Crystal; System; Functional; Remark; Result
slab model of the orthorhombic Pca21 HfO2 (100) surface (free-standing, 6 cation layers); polar along c, 1×2 lateral cell, bare faces, 2 Nd for Hf with 1 O vacancy per 51 Å², dopants in the innermost layers; r2SCAN on r2SCAN+rVV10 geometries; "not checked against measurements; the doped film is only metastable; includes a rearrangement of a face"; "solution energy of neodymium for host + hexagonal Nd2O3 → Nd-doped host + monoclinic HfO2 0.844 eV per Nd; absolute change on doping in the vacuum-level difference between the two faces 0.77 eV"
unsupported (-111) nanosheet comprising 6 cationic layers of m-Hf0.5Zr0.5O2 (P21/c); Nd-doped on Hf sites, 2 Nd and 1 O vacancy per 44 Å² cell, Hf and Zr alternating by plane, bare, dopants in the second cation layer; r2SCAN on r2SCAN+rVV10 geometries; "not checked against measurements; includes a move of the O vacancy to the surface"; "solution energy of neodymium for host + hexagonal Nd2O3 → Nd-doped host + monoclinic HfO2 0.446 eV per Nd; doping-induced change in the vacuum level difference (dopant-side surface minus opposite surface) -0.15 eV"
slab model of the orthorhombic Pca21 ZrO2 (100) surface (free-standing, 6 cation layers); polar along c, 1×2 lateral cell, bare faces, 2 Nd for Zr with 1 O vacancy per 51 Å², dopants in the innermost layers; LDA on r2SCAN+rVV10 geometries; "not checked against measurements; the doped film is only metastable"; "solution energy of neodymium for host + hexagonal Nd2O3 → Nd-doped host + monoclinic ZrO2 0.536 eV per Nd; absolute change on doping in the vacuum-level difference between the two faces 0.38 eV"